We ran r²SCAN+rVV10 on the band of the antisymmetric Ge-H stretch of GeH3 bonded to Si (2 modes per cell) at the reacting site after the step GeH4(g) → GeH3* + H* (at two neighbouring top atoms (bare Si and bare Si)) on otherwise H-covered Si(111) (1.2 nm² cell) (remark: the product may have lower forms) and found that its average length of the bonds undergoing the stretching vibration is 1.530 Å and its Cartesian IFC between the bonded atoms in the bond direction is 15.6 eV/Å².
We ran rev-vdW-DF2 on the band of the Si-O stretch of OH bonded to Si (mixed with the bend of OH bonded to Si; the higher in wavenumber of 2 such; one mode per cell) at the reacting site before the step O-SiHCl2* + H2O → O-SiHCl(OH)* + HCl (earlier: SiHCl3 binds at O-H and loses Cl as HCl) on amorphous SiO2 with 4.1 OH/nm² (1.5 nm² cell) (remark: one small patch, and a learned potential made the glass) and found that its average length of the bonds undergoing the stretching vibration is 1.604 Å.